Calculated properties

missing oxygen atom in an amorphous InGaZnO4 network quenched at 270 K/ps, structure 5, 168 atoms per cell by HSE06 + transition-state theory with r2SCAN prefactors (remark: a learned potential made the glass; not checked against measurements; corrected for the glass's own relaxation; a lower path may be missing) → log₁₀(D / cm² s⁻¹) at 100 °C for E_F = E_CBM, including trapping at q = 0 -20.4, log₁₀(D / cm² s⁻¹) at 200 °C for E_F = E_CBM, including trapping at q = 0 -16.4, log₁₀(D / cm² s⁻¹) at 300 °C for E_F = E_CBM, including trapping at q = 0 -13.8, log₁₀(D / cm² s⁻¹) at 400 °C for E_F = E_CBM, including trapping at q = 0 -12.0
Ta [Im-3m], (001) top surface, current along [100], single crystal with fully diffuse surfaces by r2SCAN + a Boltzmann size-effect model (remark: not checked against measurements) → resistivity of a 5 nm wide square wire at 295 K 23.1 μΩ cm, resistivity of a 10 nm wide square wire at 295 K 18.3 μΩ cm, resistivity of a 20 nm wide square wire at 295 K 16.0 μΩ cm